[r²SCAN] ZrAs2 (space group P4/nmm, #129): average surface energy of the equilibrium crystal shape = 0.92 J/m^2, largest {hkl} Wulff area fraction = 44 %, ECS flatness = 1.11, elongation of the crystal's equilibrium form = 1, degree of sphericity of the equilibrium crystal habit = 0.93, energy of formation of a 5 nm nanocrystal = -0.792 eV/atom
[r2SCAN+rVV10] Ba2SrBeO4 (space group C2/c, #15): bulk modulus B = 82 GPa